Q: What does r²SCAN give for In₆HfMg₅ [Immm, orthorhombic]?
A: The 5d-projected electron count per Hf site in the occupied bands is 3.4, the DOS-weighted average of E − E_F over occupied Hf 5d states is -1.87 eV, the 5s-projected electron count per In site in the occupied bands is 1.3, the DOS-weighted average of E − E_F over occupied In 5s states is -5.70 eV, the 5p-projected electron count per In site in the occupied bands is 2.7 and the DOS-weighted average of E − E_F over occupied In 5p states is -3.07 eV.

Q: What does r²SCAN give for Al₉Pt₂Sr [I4₁/amd, tetragonal]?
A: The 5d-projected electron count per Pt site in the occupied bands is 9.0, the DOS-weighted average of E − E_F over occupied Pt 5d states is -4.88 eV, the 3p-projected electron count per Al site in the occupied bands is 2.3 and the DOS-weighted average of E − E_F over occupied Al 3p states is -4.31 eV.

Q: What does r²SCAN give for Al₁₄Mg₁₃ [Im3̄m, cubic]?
A: The 3p-projected electron count per Al site in the occupied bands is 2.6 and the DOS-weighted average of E − E_F over occupied Al 3p states is -3.49 eV.

Task: estimate the r²SCAN result for BiAgTl₂F₆ [C2/m, monoclinic].
Answer: 6s-projected electron count per Tl site in the occupied bands 1.9, occupied Tl 6s band center relative to the valence band maximum -3.66 eV, 6p-projected electron count per Tl site in the occupied bands 0.4, occupied Tl 6p band center relative to the valence band maximum -4.29 eV, 4d-projected electron count per Ag site in the occupied bands 9.9 and occupied Ag 4d band center relative to the valence band maximum -1.19 eV

Q: What does r²SCAN give for IrZr₂Ge₂ [C2/m, monoclinic]?
A: The 4p-projected electron count per Ge site in the occupied bands is 3.0 and the DOS-weighted average of E − E_F over occupied Ge 4p states is -3.66 eV.

Task: estimate the r²SCAN+U result for V₄MgO₁₀ [Pm, monoclinic].
Answer: 3d-projected electron count per V site in the occupied bands 2.9, occupied V 3d band center relative to the valence band maximum -4.43 eV, 2p-projected electron count per O site in the occupied bands 4.8 and occupied O 2p band center relative to the valence band maximum -4.06 eV

Task: estimate the r²SCAN result for Sn₃MgBa [I4̄m2, tetragonal].
Answer: 5p-projected electron count per Ba site in the occupied bands 6.0, DOS-weighted average of E − E_F over occupied Ba 5p states -14.60 eV, 5s-projected electron count per Sn site in the occupied bands 1.6, DOS-weighted average of E − E_F over occupied Sn 5s states -7.37 eV, 5p-projected electron count per Sn site in the occupied bands 3.2 and DOS-weighted average of E − E_F over occupied Sn 5p states -2.89 eV

Task: estimate the r²SCAN result for SnRuCo₂Sc₄ [R3̄m, rhombohedral].
Answer: 3d-projected electron count per Sc site in the occupied bands 1.9, DOS-weighted average of E − E_F over occupied Sc 3d states -1.81 eV, 3d-projected electron count per Co site in the occupied bands 7.8, DOS-weighted average of E − E_F over occupied Co 3d states -1.95 eV, 4d-projected electron count per Ru site in the occupied bands 7.6 and DOS-weighted average of E − E_F over occupied Ru 4d states -1.98 eV

Task: estimate the r²SCAN result for Ag₂NiCoLa₆ [R3̄, rhombohedral].
Answer: 3d-projected electron count per Ni site in the occupied bands 8.8, DOS-weighted average of E − E_F over occupied Ni 3d states -2.55 eV, 4d-projected electron count per Ag site in the occupied bands 9.7 and DOS-weighted average of E − E_F over occupied Ag 4d states -4.96 eV

Task: estimate the r²SCAN result for Y₆CO₂N₃ [C2/m, monoclinic].
Answer: 2p-projected electron count per N site in the occupied bands 4.2 and DOS-weighted average of E − E_F over occupied N 2p states -3.57 eV

Q: What does r²SCAN give for Cu₂SrSbAs [P4/nmm, tetragonal]?
A: The 4s-projected electron count per As site in the occupied bands is 1.8, the DOS-weighted average of E − E_F over occupied As 4s states is -11.04 eV, the 4p-projected electron count per As site in the occupied bands is 4.0 and the DOS-weighted average of E − E_F over occupied As 4p states is -3.43 eV.

Task: estimate the r²SCAN+rVV10 result for C₁₄H₆BiClN₂O₄ [P1̄, triclinic].
Answer: 6s-projected electron count per Bi site in the occupied bands 1.9, occupied Bi 6s band center relative to the valence band maximum -8.35 eV, 6p-projected electron count per Bi site in the occupied bands 1.4, occupied Bi 6p band center relative to the valence band maximum -3.73 eV, 2p-projected electron count per C site in the occupied bands 2.6 and occupied C 2p band center relative to the valence band maximum -5.20 eV